HSE06 predicts that the (010) surface plane of Ga2O7V2 in #12 (slab thickness = 8.5 Å) has a largest spin moment on one atom of 1.003 μB.
MGGAC gives PrAsTe in Pnma a largest spin moment on one atom of 1.899 μB.